First-principles data

1. low-density amorphous structure of InGaZnO4 at 5.24 grams per cubic centimetre, metal atom (of those within 4 Å) whose 1s level changes most at interstitial H (charge +1): r2SCAN ΔSCF (remark: not checked against measurements; a learned potential made the glass; some sites include a lasting rearrangement of the glass) site-to-site variation (1σ) in the In 3d core-level shift across the 6 sites where the atom in question is In 0.26 eV, site-to-site variation (1σ) in the Zn 2p core-level shift across the 14 sites where the atom in question is Zn 0.28 eV